DFT results

formula, symmetry, method, remark, energy of formation [eV/atom]
SnPbTi2O6, I4mm, r2SCAN+rVV10, doubtful: it includes the strain energy of another functional's geometry, -2.6
Ag2PtPd, P4/mmm, r2SCAN+rVV10, -, 0.0
MgSe2, C2/m, SevenNet-0 (machine-learned potential), -, -0.7
SrLa2ZrO6, R3, r2SCAN, -, -3.6
Sn3S3Se2Te, P3m1, HSE06, doubtful: it includes the strain energy of another functional's geometry, -0.3
LiBaZnF6, P312, PBEsol, -, -2.7
MoGaO4, Cmmm, LDA, -, -2.3
NbAuIn2, P4/mmm, HSE06, -, -0.1
Ba2As, Fm-3m, PBEsol, -, -0.9
Ca2Pd3Si, R-3m, SevenNet-0 (machine-learned potential), -, -0.8
CdAl4Sb4Se, R3m, r2SCAN, -, -0.4
HfZrSn2S8, I-4m2, PBEsol, -, -0.9